{"formula": "CoRuSi4", "sg": "No. 123", "case": "at 16 GPa", "xc": "DFT (PBE)", "relative volume variation [%]": -7.360}
{"formula": "BaO2SSn", "sg": "No. 123", "case": "at 4 GPa", "xc": "DFT (PBEsol)", "relative volume variation [%]": -3.732}
{"formula": "Pb2HfZrO6", "sg": "P4/mmm", "case": "at 4 GPa", "xc": "DFT (LDA)", "relative volume variation [%]": -2.005}
{"formula": "NbS6Sn2", "sg": "No. 164", "case": "at 6 GPa", "xc": "rVV10", "relative volume variation [%]": -10.62}
{"formula": "ReSe8W3", "sg": "No. 187", "case": "at 1.5 GPa", "xc": "PBE+D3(BJ)", "relative volume variation [%]": -2.808}
{"formula": "Ge2HfO8Zr", "sg": "No. 82", "case": "at 10 GPa", "xc": "DFT (PBE)", "relative volume variation [%]": -4.234}
{"formula": "Pb3Pd8Si", "sg": "No. 187", "case": "at 12 GPa", "xc": "DFT (r2SCAN)", "relative volume variation [%]": -7.546}
{"formula": "Pb2SSe", "sg": "No. 166", "case": "at 1 GPa", "xc": "DFT (PBEsol)", "relative volume variation [%]": -1.685}
{"formula": "Al2O6SrZr", "sg": "No. 123", "case": "at 6 GPa", "xc": "DFT (r2SCAN)", "relative volume variation [%]": -2.622}
{"formula": "La2MnAlO6", "sg": "P4/mmm", "case": "at 12 GPa", "xc": "DFT (PBE)", "relative volume variation [%]": -5.603}
{"formula": "Ba2O6TiZr", "sg": "No. 123", "case": "at 6 GPa", "xc": "DFT (PBEsol)", "relative volume variation [%]": -3.245}
{"formula": "N2TaV", "sg": "No. 156", "case": "at 1.5 GPa", "xc": "DFT (PBEsol)", "relative volume variation [%]": -0.591}